Crystal	Symmetry	Theory	Result
marcasite-type RuSb2	Pnnm	LDA	bulk modulus 131 GPa
Ga3V2As3	R32	PBEsol	volume 16.0 Å³/atom